Within rSCAN, tantalum niobium tungsten carbide (TaNbWC₃) (P3m1) (remark: doubtful: it includes the strain energy of another functional's geometry) is found to have an E_form of -0.4 eV per atom.
Within PBE+D4, Sb₂OS₂ (P4/nmm) is found to have an E_form of -0.6 eV per atom.
ZrTaSi2 (Amm2) was studied in PET-OMAD-S (machine-learned potential), where its E_form equals -0.5 eV per atom.
molybdenum selenide (Mo₄Se₃) (R-3m) was studied in SevenNet-0 (machine-learned potential) (remark: doubtful: it includes the strain energy of another functional's geometry), where its E_form equals 0.1 eV per atom.
cadmium manganese selenide (CdMnSe₂) (I4₁/amd) was studied in SevenNet-0 (machine-learned potential), where its E_form equals -0.4 eV per atom.
Within PET-OMAD-S (machine-learned potential), Al3InGa2N6 (P3m1) is found to have an E_form of -0.9 eV per atom.
blue gold (AuIn₂) was studied in PET-OMat-S (machine-learned potential), where its E_form equals -0.3 eV per atom. In experiments on AuIn2 (Fm-3m), the formation enthalpy is -18 kcal/mol (298.15 K).
Within WC, cesium bromide (CsBr) (P6₃/mmc) is found to have an E_form of -2.1 eV per atom. Experimentally, CsBr (CsCl type, Pm-3m) has a formation enthalpy of -406 kJ/mol.